First-principles data

1. Al substituting for Ti at the coherent interface of C54 TiSi2(001) with O-terminated α-quartz SiO2(0001), one solute atom per 0.59 nm², matched at 1:1 surface cells, rotated by 0.1°, SiO2 strained by -2.9% and -3.4%, with a the shortest axis and c the longest: RPBE (remark: the same calculation in r2SCAN missed its lab check; an idealized interface, with no sites tried inside the SiO2; the fracture surfaces are metastable; the conductor would break within itself first; the bare oxygen-rich face may have a lower form) Rice-Wang change in cleavage work per impurity atom (negative when embrittling), impurity left on the TiSi<sub>2</sub> side of the cleaved interface -0.32 eV
2. intermediate in the aqueous cleavage of the Sn-N bond of Sn(OH)3-NHSn(OH)3 (a cluster model of the oxidised surface of a nitride of Sn) by HF with H3O⁺, 3 further explicit waters, etchant at 1 mol/L, its parts already together, a path on which the metal first binds the new group; at this point: with the bond whole and a new group other than water on the metal: ωB97M-V/SMD//B3LYP-D4 Wiberg bond order (WBO) of the tin–nitrogen bond to the leaving group 0.50, IAO atomic charge at the Sn centre 1.99 e, IAO atomic charge on the departing N atom -0.94 e, Wiberg bond index of the newly formed Sn–F bond 0.47
3. AlN glass, one He atom, at one cell's lowest site, centred 2.47 Å from the nearest atom of the undisturbed glass, closest contact He to Al 2.49 Å: rev-vdW-DF2 on r2SCAN+rVV10 geometries (remark: not checked against measurements; a learned potential made the glass) solution energy E<sub>sol</sub> (gas-phase reference, negative = bound) 0.30 eV
4. N<sub>3</sub>Nb<sub>4</sub> (space group I4/mmm), Co in solid solution, rich limits set by the pure elements or spontaneous vacancies, ignoring other compounds: DFT-r2SCAN (remark: not checked against measurements) activation energy for interstitial diffusion at equilibrium under Nb-rich conditions, referenced to the most stable site 4.15 eV, activation energy for interstitial diffusion at equilibrium under N-rich conditions, referenced to the most stable site 5.78 eV